Calculated properties

## Rb2CdGeSe4 (I-4), I-4 order with 33% unlike pairs
optB88-vdW results
remark: doubtful: it includes the strain energy of another functional's geometry
energy difference ΔE with respect to the I-4 arrangement having 100% dissimilar-atom pairs: 104.2 meV per atom

## Ni2Ag2Sn3 (Amm2)
DFT (PBEsol) results
volume: 18.6 Å³/atom

## Ta3Co7FeAl (P3m1)
r2SCAN meta-GGA results
ρ_calc: 11.26 g/cm³
mean nearest-neighbour distance: 2.478 Å
unit-cell edge length a: 4.791 Å
unit-cell edge length c: 7.701 Å
d_avg (Co site to first-shell neighbours): 2.540 Å

## C4H4O2 (P2_1), (001) biaxial strain, ε = +3%
HSE06+D3 results
maximum first-shell bond length around carbon: 1.429 Å
out-of-plane strain ε⊥ for the (001) orientation: -2.733 %